Calculated properties

NdScAs (I4/mmm) was studied in r2SCAN+SOC, where its electronic density of states near the Fermi level (within about 0.2 eV) equals 0.986 states/eV per atom, its largest on-site spin moment equals 3.192 Bohr magnetons and its maximum absolute site-resolved orbital moment m_orb equals 0.596 Bohr magnetons. Zr2Ti2CN3 (R-3m) was studied in vdW-DF-cx, where its electronic density of states near the Fermi level (within about 0.2 eV) equals 0.341 states/eV per atom. Al4Ni5W (P4/mmm) (biaxial ε∥ = +3%, (001) plane) was studied in v2-sregTM, where its electronic density of states near the Fermi level (within about 0.2 eV) equals 0.632 states/eV per atom. NiPtF2 (R-3m) (biaxial ε∥ = +3.6%, (0001) plane) was studied in mBEEF, where its electronic density of states near the Fermi level (within about 0.2 eV) equals 0.714 states/eV per atom, its mean magnitude of the group velocity on the Fermi surface equals 2.662 10⁵ m/s, its spin polarization around the Fermi energy equals 2.57 % and its largest on-site spin moment equals 1.723 Bohr magnetons.